Calculations on Pm-3n Nb3Ge(110) on Pbcn Mo2C(010) with r2SCAN+rVV10 yield a work of separation of 5.43 J/m², a shortest distance across of 2.08 Å and a contact potential of -0.723 eV. With r2SCAN+rVV10 with HSE06 band edges, we obtain for Pm-3m CsCl(110) on F-43m BeSe(110) a valence offset (film less substrate) of -0.397 eV and a conduction offset (film less substrate) of 2.86 eV. Calculations on Pnma Ba3GeO(010) on Pm-3m SrTiO3(100) with r2SCAN+rVV10 with HSE06 band edges yield a valence offset (film less substrate) of 3.06 eV and a conduction offset (film less substrate) of 0.302 eV. Calculations on MgS(100) on SrO(100), lattice match 2 with r2SCAN+rVV10 with HSE06 band edges yield a valence offset (film less substrate) of 0.357 eV and a conduction offset (film less substrate) of -0.584 eV. With r2SCAN+rVV10, we obtain for Pbam Y4C5(010) on I4/mmm HfH2(101) a work of separation of 2.33 J/m², a shortest distance across of 2.11 Å and a contact potential of -1.26 eV. Calculations on the Pd(100)/Ca2GeO4(010) interface with r2SCAN+rVV10 (remark: this method failed a lab check: work of separation) yield a work of separation of 1.01 J/m². Calculations on B1 YN with r2SCAN yield an energy given off on taking up solid Cu of 0.00 eV per Cu atom and a mass that the first step takes up as Cu of 0.0 %. With r2SCAN+rVV10, we obtain for 1L WSi2N4 in contact with VTe2 a unrelaxed work of separation of 0.300 J/m², a spacing of 3.60 Å, a work function of the contact of 4.70 eV and a change of vacuum level on adding the sheet of -0.143 eV. With r2SCAN+rVV10, we obtain for the NbIr(101)/monoclinic Ga2O3(100) interface a shortest distance across of 2.14 Å and an interface dipole of 0.0680 eV. Calculations on Hf3Si2 on top of CdTe(001) with r2SCAN yield an interface energy of 0.673 J/m². With r2SCAN+rVV10 with HSE06 band edges, we obtain for cubic CdSe(110) contacted by tetragonal MoO2(100) (remark: this method failed a lab check: a barrier's change between two metals on one substrate) an electron barrier of 0.237 eV and a hole barrier of 1.15 eV. With r2SCAN+rVV10, we obtain for F-43m CdS(110) on P-4m2 InGaP2(100) [zincblende (110)] a work of separation of 1.50 J/m², a shortest distance across of 2.35 Å and an interface dipole of -0.122 eV. Calculations on the Pt2Ge3(100)/DyNiSb(110) interface with r2SCAN+rVV10 yield a shortest distance across of 2.38 Å and an interface dipole of 1.02 eV. Calculations on the Lu(0001)/Au(111) interface with r2SCAN+rVV10 yield a work of separation of 3.90 J/m², a shortest distance across of 2.70 Å and a contact potential of -1.63 eV. With r2SCAN+rVV10, we obtain for Cmcm NbB(111) on R3c LiTaO3(11-20) (remark: this method failed a lab check: work of separation) a work of separation of 2.23 J/m². Calculations on the Nb(110)/RuSi(110) interface with r2SCAN+rVV10 yield a shortest distance across of 2.44 Å and an interface dipole of -0.561 eV. Calculations on Fd-3m MgAl2O4(111) on P63/mmc Al5C3N(0001) with r2SCAN+rVV10 with HSE06 band edges yield a valence offset (film less substrate) of -2.53 eV and a conduction offset (film less substrate) of 2.44 eV. Calculations on Ti3SnO8 [P2] with r2SCAN yield a formation energy of -2.94 eV per atom. With r2SCAN+rVV10, we obtain for Cmm2 V2MoO8(010) on P63/mmc InSe(0001) a work of separation of 0.311 J/m², a shortest distance across of 3.24 Å and an interface dipole of 0.501 eV. Calculations on a Bi2Te2S/GaSe van der Waals heterostructure with r2SCAN+rVV10 with HSE06 band edges (remark: this method failed a lab check: barrier for holes) yield a hole barrier from the lower sheet into the upper of -0.707 eV. Calculations on TaSi2 on In2AsP(001) with r2SCAN yield an interface energy of 1.44 J/m². With r2SCAN+rVV10, we obtain for the Cu3Al(001)/Ac(100) interface a work of separation of 2.34 J/m², a shortest distance across of 3.05 Å and a contact potential of 2.24 eV. With r2SCAN, we obtain for Ti on amorphous ZrO2 (remark: a learned potential made the glass; this method failed a lab check: effective work function on HfO₂) an effective work function of 3.74 eV. With r2SCAN+rVV10 with HSE06 band edges, we obtain for BAsO4(100) contacted by V3Si(110) (remark: this method failed a lab check: a barrier's change between two metals on one substrate) an electron barrier of 1.86 eV and a hole barrier of 4.88 eV.